| formula | symmetry | case | functional | E_vac − E_F [eV] |
|---|---|---|---|---|
| tetragonal SrKN4 | I4_1/amd | (1 0 0)-oriented surface | r²SCAN+rVV10 | 1.60 |
| monoclinic SnSc5Te5 | C2/m | (1 0 1)-oriented surface | r²SCAN+rVV10 | 4.01 |